First-principles data

When a free-standing (101) film of 8 cation layers cut from polar orthorhombic (Pca21) HfO2 (polar axis c, at +1.5% biaxial strain, bare) is calculated with r2SCAN+rVV10 (remark: not checked against measurements; it may have no barrier to the lower form; only metastable), the polar displacement at the film center normalized to the bulk value (along the bulk polar direction) is 41 % and the magnitude of the in-plane relative cation–anion displacement in the middle of the slab is 0.102 Å. We ran r2SCAN+rVV10 on a freestanding (0001)-oriented film of wurtzite GaN (P63mc, 6 cation layers thick) (2×2 supercell, 2 OH⁻ adsorbed on the positive surface and as many H⁺ on the negative surface per 35 Å² cell) (remark: not checked against measurements) and found that its polar displacement at the film center normalized to the bulk value (along the bulk polar direction) is 87 %, its magnitude of the in-plane relative cation–anion displacement in the middle of the slab is 0.001 Å and its polar cation shift u_⊥ w.r.t. anions (film center, toward the + face) is 0.555 Å. We ran r2SCAN+rVV10 on a free-standing ZrO₂ slab (parent phase: polar orthorhombic Pca21, orientation: (011), cation layers: 12) (bare slab, polar direction along c) (remark: not checked against measurements; it may have no barrier to the lower form; only metastable) and found that its polar displacement at the film center normalized to the bulk value (along the bulk polar direction) is 67 %, its magnitude of the in-plane relative cation–anion displacement in the middle of the slab is 0.201 Å and its polar cation shift u_⊥ w.r.t. anions (film center, toward the + face) is 0.074 Å.